DFT results

[GGA-PBEsol] WMoRu5Ir (Amm2, orthorhombic): volume = 13.9 Å³ per atom
[r²SCAN] K2NiF2Br2 (C2/m) (remark: without LO-TO splitting): highest zone-center phonon = 468 cm⁻¹
[MACE-MPA-0 (machine-learned potential)] Ti2NbAlC2 (P3m1, trigonal): shear modulus (Hill average) = 109.8 GPa, Young's modulus (Hill average) = 269.3 GPa, elastic constant C11 = 355.9 GPa, elastic constant C12 = 118.1 GPa, elastic constant C13 = 80.14 GPa, elastic constant C33 = 243.2 GPa
[MACE-MPA-0 (machine-learned potential)] ordered Al0.5In0.5O (I4mm, tetragonal), under uniaxial strain of -1% in the [110] direction: energy relative to the unstrained cell = 1.127 meV/atom, uniaxial stress, positive in tension = -2.341 GPa